First-principles data

## XeF2 adsorbed on hydroxylated anatase TiO2(001), with 4.7 terminal OH per nm², coverage 0.78 per nm², intact
r²SCAN+rVV10 results
remark: the real surface's reconstruction is left out; at best metastable, as a reacted form is lower in r2SCAN+rVV10
deformation energy of the surface: 0.18 eV
deformation energy of the adsorbate: 0.02 eV
interaction energy of the deformed adsorbate and surface: -0.79 eV
nonlocal dispersion term of the adsorption energy: -0.25 eV
zero-point energy change on adsorption: 0.02 eV
highest harmonic wavenumber of the adsorbate: 510 cm-1

## PF2* → PF* + F* on the Si-terminated CoSi2(111) surface
harmonic transition-state theory on rev-vdW-DF2 results
remark: this method missed its lab check on barriers
log10 of the forward rate constant in s⁻¹ (200 °C): 7.5
log10 of the forward rate constant in s⁻¹ (300 °C): 8.5
log10 of the forward rate constant in s⁻¹ (400 °C): 9.2
log10 of the backward rate constant in s⁻¹ (300 °C, per site at unit coverages): 1.9

## pre-reactive complex for gas-phase ligand exchange between WF6 and Al(CH3)2Cl to form WClF5 and Al(CH3)2F, calculated as a singlet
ωB97M-V//ωB97X-D3(BJ) results
remark: not checked against measurements
enthalpy at 298 K relative to the separated reactants: -21.7 kJ/mol

## V_O defect in a stack of a-SiO2 sandwiched between TaN(001) electrodes, with added O at an areal density of 4.0 nm⁻², interface #2, 8.0 Å from the electrode's outermost atomic layer, in amorphous SiO2, CN = 2 (Si), 8.0×10¹³/cm²
HSE06 results
remark: one site in one model; unstable Bader basins
number of Bader electrons that the electrode gains from the defect: 0.01

## gas-phase dissociation GaMe2(OSiH3) → GaMe(OSiH3) + CH3
CCSD(T)//ωB97X-D3(BJ) results
remark: not checked against measurements
bond dissociation energy at 0 K: 3.23 eV

## trimolybdenum silicide in No. 223, nitrogen at an interstitial site (N_i)
r²SCAN + defect scattering theory results
remark: not checked against measurements
residual resistivity in the dilute limit: 15.5 μΩ cm per at.%

## amorphous Si3N4 surface with 4.3 NH2 and 4.3 NH groups per nm² after MoCl5 reacts with N-H* to form N-MoCl4* and release HCl, reaction MoCl4* + H2 → MoHCl3* + HCl, lateral cell area: 1.16 nm²
r²SCAN+rVV10 results
remark: not checked against measurements; its edge-sharing tetrahedra may be unusually reactive; one patch of a glass that a learned potential made; the precursor's own reaction is doubtful; the slab has a lower form
activation barrier (from the adsorbed state): 0.92 eV
transition-state energy (relative to the separated reactants): 0.84 eV
reaction energy (from the separated reactants to the separated products): 0.94 eV
reaction energy (from the separated reactants to the separated products, with the surface annealed): 0.68 eV

## H-terminated Si(100)-(2×1) (one H per dimer atom) after addition of 2.5 HCl per nm², recoil ejection of H from the surface, H atom 0.32 Å below the topmost atom, with 1 H-Si bond to the surface, recoil along the outward surface normal, 1.18 nm² cell, 0 K
r2SCAN results
remark: Bader's method divides the host's own bonds unreliably
mean Bader charge of the Si bonded to it (before the kick): 1.83 e

## reaction cyclo[C(CH(CH3)2)CH(O)CHC(CH3)CHCH]* → cymene* + O* on Ru(0001), cymene: p-cymene
harmonic transition-state theory on RPBE//rev-vdW-DF2 results
log10 of the forward rate constant in s⁻¹ (200 °C): 7.9
log10 of the forward rate constant in s⁻¹ (300 °C): 8.9
log10 of the forward rate constant in s⁻¹ (400 °C): 9.6
log10 of the backward rate constant in s⁻¹ (300 °C, per site at unit coverages): -4.3

## molybdenum phosphide in No. 187, suspended (0001)-oriented film, 3.02 nm in thickness,, thickness 19 atomic layers, two P-terminated surfaces, T = 300 K, I ∥ [11-20]
r2SCAN results
remark: not checked against measurements
ballistic conductance per width (Fermi level shifted by -0.2 eV): 20.0 G₀/nm
ballistic conductance per width (Fermi level shifted by -0.1 eV): 19.6 G₀/nm
ballistic conductance per width (Fermi level shifted by +0.1 eV): 22.5 G₀/nm
ballistic conductance per width (Fermi level shifted by +0.2 eV): 22.9 G₀/nm

## neutral Y atom interacting with a neutral Sb atom in vacuum, spin-polarized (unrestricted), lowest state found
scalar-relativistic CCSD(T) results
remark: less sure, as one determinant describes the pair poorly; unlike r2SCAN's
net number of unpaired spins (1.6 Å apart): 0.00

## monoclinic HfO2 in P21/c, C on O's site next to interstitial Li, in its lowest form at each charge
r2SCAN results
remark: not checked against measurements
transition level above valence band (+1/0): 1.70 eV
pressure coefficient of the transition level's height above the valence band (+1/0): -13 meV/GPa
pressure coefficient of the transition level's depth below the conduction band (+1/0): 19 meV/GPa

## Ta adatom on Ir(111)
transition-state theory on PBEsol with r²SCAN+rVV10's prefactor results
remark: the same calculation in r2SCAN+rVV10 missed its lab check on barriers
rate per path of hopping in the easiest direction (25 °C): 320 s⁻¹
rate per path of hopping in the easiest direction (100 °C): 31000 s⁻¹
rate per path of hopping in the easiest direction (250 °C): 5.8e+06 s⁻¹
rate per path of hopping in the easiest direction (400 °C): 1e+08 s⁻¹

## gas-phase dissociation BH(OMe)2 → B(OMe)2 + H
r²SCAN-D4//ωB97X-D3(BJ) results
remark: not checked against measurements
bond dissociation energy at 0 K: 4.33 eV

## the gas-phase dissociative electron attachment e⁻ + Ta(SH) → Ta + SH⁻
r²SCAN-D4//ωB97X-D3(BJ) results
remark: not checked against measurements; a ground state's spin is unsure; an atom's spin-orbit lowering may be too small
thermochemical threshold energy at 0 K: 1.41 eV

## germanium, substitutional silver (AgGe), M_tot = 2 μ_B at q = -1, M_tot = 1 μ_B at q = -2
HISS results
remark: the spin is unsure; other motions may carry the capture; such barriers missed their lab check, and real ones can be far lower
Marcus capture barrier (hole capture at charge -2): 0.81 eV

## copper dialuminide in No. 140, vacancy on the copper sublattice (VCu)
RPBE results
remark: the same calculation in r2SCAN missed its lab check on diffusion in compounds
effective formation energy (stoichiometric crystal at 300 °C): 0.77 eV

## 4H-SiC(11-20) with an overlayer of SiO2, C atom (bonded to 4 Si at 1.82 to 1.88 Å; 1.8 Å from the defect's centre; 2.3 Å into the 4H-SiC from the interface) at a Si dangling bond (backed by three C) (charge 0; spin moment 1 μB; 0.8 Å into the 4H-SiC from the interface) in a stack
HSE06 ΔSCF results
remark: atoms' shifts narrowly missed their lab check; one small model of the interface; the mean of any spin-split line
core-level C 1s binding-energy shift (relative to the same atom without the defect): 0.04 eV

## amorphous Al2O3 with 7.2 OH groups/nm², surface Al atom (bonded to 4 O, and to Si of the adsorbate; 1.6 Å below the adsorbate-free surface's top heavy atom) beside reacted SiCl2 (turned into Cl2HOSi (with OH from the slab, on Al)), adsorbed at an areal density of 0.90/nm²
PBEsol ΔSCF on r²SCAN+rVV10 geometries results
remark: its lab check passed, but had no case like this; one small patch, and a learned potential made the glass; the surface is metastable, as it has a lower form; other products may be lower
core-level Al 2p3/2 binding-energy shift (relative to the substrate's own line): -0.18 eV

## clean tungsten (110) surface, reaction Mo(CO)6 → Mo(CO)5* + CO* at a full inhibitor layer of 2,2,6,6-tetramethyl-3,5-heptanedione (enol) (bound by Hthd → C11H19O2* + ½ H2; 1.3 per nm²), less one molecule per cell,, 1.48 nm² supercell, gas pressure 10 Pa
transition-state theory on optB88-vdW//r²SCAN+rVV10 results
remark: not checked against measurements; an upper limit; with estimated vibrations
log10 of the net rate per site in s⁻¹, ignoring competing reactions (150 °C): 4.2
log10 of the net rate per site in s⁻¹, ignoring competing reactions (250 °C): 4.2
log10 of the net rate per site in s⁻¹, ignoring competing reactions (350 °C): 4.1

## neutral Cl atom interacting with a neutral Pt atom in vacuum, lowest potential curve found, separated-atom asymptote set to zero
scalar-relativistic LDA results
remark: not checked against measurements; lacks spin-orbit coupling, which matters here
interaction energy (1 Å apart): 129.5 eV
interaction energy (1.1 Å apart): 78.66 eV
interaction energy (1.2 Å apart): 47.43 eV
interaction energy (1.3 Å apart): 27.75 eV
interaction energy (1.4 Å apart): 15.14 eV
interaction energy (1.5 Å apart): 7.068 eV

## CH3CH(CH2)CH3/Al3Sc(111) with mixed Al/Sc termination
optB88-vdW//rev-vdW-DF2 results
remark: the same calculation in rev-vdW-DF2 missed its lab check
formation energy (against CH4(g) and H2(g)): 2.01 eV

## NH3 adsorbed on a bare IrO2(110) slab, molecular adsorbate, areal density 0.83 nm⁻²
RPBE results
remark: the thin slab distorts
shortest bond from adsorbate N to surface Ir: 2.11 Å

## 4H-SiC in P63mc, S on C's site next to vanadium (V, which isn't a vacancy) on Si's site, 4H polytype, charge +2, Cs but nearly C3v symmetry, atom: the defect's S, with 3 Si and 1 V as neighbours
PBEsol at r²SCAN's lattice results
single-atom (Einstein) wavenumber (stiffest axis, with all other atoms held): 386 cm-1